Computed values

HfZrN2 (I41/amd), neutral Zr-on-Hf antisite, 32-atom cell, from the pure elements
functional: PET-OMAD-S (machine-learned potential)
defect formation enthalpy ΔH_f: -0.09 eV

monoclinic SnTaSe₄ (P2/m), neutral tin vacancy (V_Sn), 24-atom cell, from the pure elements
functional: MACE-MPA-0 (machine-learned potential)
remark: doubtful: it includes the strain energy of another functional's geometry
defect formation enthalpy ΔH_f: 1.43 eV

rhombohedral AlGaIn₂P₄ (R3m), neutral gallium-on-aluminum antisite defect (Ga_Al), 32-atom cell, from the pure elements
functional: GGA-PBEsol
defect formation enthalpy ΔH_f: 0.38 eV

SnSe2, neutral Se-on-Sn antisite in a sheet, 36-atom cell, Sn-rich
functional: PBE+D3(BJ)
remark: doubtful: it includes the strain energy of another functional's geometry
defect formation enthalpy ΔH_f: 2.12 eV

trigonal Nb₂TaHfN₄ (P3m1), neutral niobium vacancy (V_Nb) (site 2 of 2), 32-atom cell, from the pure elements
functional: r2SCAN+rVV10
remark: doubtful: it includes the strain energy of another functional's geometry
defect formation enthalpy ΔH_f: 3.06 eV

rock-salt tin(II) telluride (Fm3̄m), neutral tellurium-on-tin antisite defect (Te_Sn), 32-atom cell, Sn-rich
functional: GGA-PBE
remark: doubtful
defect formation enthalpy ΔH_f: 1.46 eV

Y5Pb3 (P63/mcm), neutral H interstitial, 32-atom cell, Pb-rich
functional: PET-OMAD-S (machine-learned potential)
defect formation enthalpy ΔH_f: -0.74 eV

monoclinic Zn₅MgO₆ (Cm), neutral oxygen vacancy (V_O) (site 3 of 6), 36-atom cell, from the pure elements
functional: SevenNet-0 (machine-learned potential)
defect formation enthalpy ΔH_f: 5.05 eV

C15 HfFe2 (Fd-3m), neutral Hf-on-Fe antisite, 24-atom cell, Fe-rich
functional: SevenNet-l3i5 (machine-learned potential)
defect formation enthalpy ΔH_f: 2.71 eV

trigonal ordered ZnSe₀.₅Te₀.₅ (P3m1), neutral tellurium self-interstitial (Teᵢ), 36-atom cell, from the pure elements
functional: MACE-MPA-0 (machine-learned potential)
defect formation enthalpy ΔH_f: 2.12 eV

monoclinic V₃TiO₈ (Cm), neutral titanium-on-vanadium antisite defect (Ti_V) (6-fold site), 36-atom cell, from the pure elements
functional: r²SCAN
remark: doubtful: it includes the strain energy of another functional's geometry
defect formation enthalpy ΔH_f: -2.15 eV

trigonal Sn₂ZrBa₃O₉ (P3̄m1), neutral tin vacancy (V_Sn), 45-atom cell, from the pure elements
functional: GGA-PBEsol
defect formation enthalpy ΔH_f: 11.36 eV